First-principles data

DFT-HSE06 predicts that barium on the hafnium site in Ba4Hf3O10 [I4/mmm, no. 139] (site 4e at 0 0 0.14) has an ε(0/2-) − E_v of 1.88 eV and an E_c − ε(0/2-) of 3.31 eV.
DFT-r2SCAN gives a neutral V vacancy in VAs2 [C2/m] (V-rich) an energy of formation of 3.68 eV.